With r2SCAN, we obtain for the (010) surface of Mg4La2IrRh in Amm2 (4.1 Å film) (remark: doubtful) a N(E) within ~0.2 eV of E_F of 0.613 states/eV per atom.

Calculations on AlGaPd(100) surface in No. 107 (slab thickness = 5.0 Å) with HISS yield a N(E) within ~0.2 eV of E_F of 0.290 states/eV per atom.

Calculations on the (110) surface of Ti4AuIn3 in P4/mmm (8.3 Å film) with HISS yield a N(E) within ~0.2 eV of E_F of 0.612 states/eV per atom.

Calculations on a slab model of the (100) surface of Al2Ga2Mn3 (approximately 8 Å thick, indexed in the unit cell of the ordered structure) with r2SCAN yield a N(E) within ~0.2 eV of E_F of 0.549 states/eV per atom, a spin polarization around the Fermi energy of -32.78 % and a maximum spin magnetic moment on a single atom of 3.647 μ_B.